transition-state theory on RPBE//r²SCAN+rVV10 run on α-cristobalite SiO₂(101) at a hydroxyl coverage of 4.9 nm⁻² (one OH per silanol Si), reaction O-InMe2* + MeOH → O-InMe(OMe)* + CH4 (co-reactant's ligand exchange; following O-H* + InMe3 → O-InMe2* + CH4; the grafted In is bonded to one O and one OH of the surface), simulation cell of area 1.63 nm² (remark: r2SCAN+rVV10 missed its lab check on barriers) finished: log10 of the first-order rate constant in s⁻¹ for barrier crossing from the adsorbed state at 100 °C = -2.8, log10 of the first-order rate constant in s⁻¹ for barrier crossing from the adsorbed state at 200 °C = 0.4, log10 of the first-order rate constant in s⁻¹ for barrier crossing from the adsorbed state at 300 °C = 2.4, log10 of the first-order rate constant in s⁻¹ for barrier crossing from the adsorbed state at 400 °C = 3.9